Calculated properties

Task: estimate the hybrid DFT (HSE06) result for a substitutional germanium impurity at the nitrogen site (Ge_N) in β-Si3N4 (space group P6_3/m) (charge 0, spin 1/2, on the N site with 3 Si at a mean 1.73 Å, about C3h symmetry, nucleus: N with 3 Si at 1.76 Å, 2.84 Å from the atom with the most spin, mean of 2 alike) (remark: this charge is never the stable one).
Answer: smallest-magnitude principal value of the ¹⁴N hyperfine tensor 17.7 MHz, nitrogen-14 hyperfine interaction tensor eigenvalue with the middle absolute value 17.7 MHz, ¹⁴N hyperfine A-tensor eigenvalue with the largest absolute value 31.6 MHz and core spin-polarisation contribution to the ¹⁴N Fermi contact term -4.34 MHz

Task: estimate the hybrid DFT (HSE06) result for a missing gallium atom (v_Ga) in wurtzite GaN (charge -2, spin 1/2, about Cs symmetry, nucleus: N with 3 Ga at 1.92 to 1.93 Å, with the most spin).
Answer: smallest-magnitude principal value of the ¹⁴N hyperfine tensor -0.48 MHz, nitrogen-14 hyperfine interaction tensor eigenvalue with the middle absolute value -0.55 MHz, ¹⁴N hyperfine A-tensor eigenvalue with the largest absolute value 116 MHz and core spin-polarisation contribution to the ¹⁴N Fermi contact term -39.4 MHz